Computed values

When NaPdPS₄ (I4/mcm) is calculated with DFT (r2SCAN), the Pugh ratio (K/G) is 1.76, the longitudinal elastic wave velocity (vl) is 3.79 km s⁻¹, the transverse wave speed cT is 2.15 km s⁻¹, the average sound velocity is 2.39 km s⁻¹, the Debye temperature is 248 K and the minimum phonon thermal conductivity is 0.54 W/mK. We ran DFT (r2SCAN) on Mg₂Pt₉Sn (P4/mmm) (remark: metallic, and in good metals electrons carry most of the heat) and found that its Pugh ratio (K/G) is 2.66, its longitudinal elastic wave velocity (vl) is 4.31 km s⁻¹, its transverse wave speed cT is 2.15 km s⁻¹, its average sound velocity is 2.42 km s⁻¹, its Debye temperature is 288 K and its minimum phonon thermal conductivity is 0.77 W/mK. When Co₂Ni₄Cu (R3̄m) is calculated with DFT (r2SCAN) (remark: metallic, and in good metals electrons carry most of the heat), the Pugh ratio (K/G) is 2.23, the longitudinal elastic wave velocity (vl) is 6.05 km s⁻¹, the transverse wave speed cT is 3.20 km s⁻¹, the average sound velocity is 3.58 km s⁻¹, the Debye temperature is 484 K and the minimum phonon thermal conductivity is 1.4 W/mK. We ran DFT (r2SCAN) on ordered VMnFeGe₀.₅Si₀.₅ (P4̄m2) (remark: metallic, and in good metals electrons carry most of the heat) and found that its Pugh ratio (K/G) is 1.68, its longitudinal elastic wave velocity (vl) is 7.79 km s⁻¹, its transverse wave speed cT is 4.49 km s⁻¹, its average sound velocity is 4.99 km s⁻¹, its Debye temperature is 665 K and its minimum phonon thermal conductivity is 1.9 W/mK.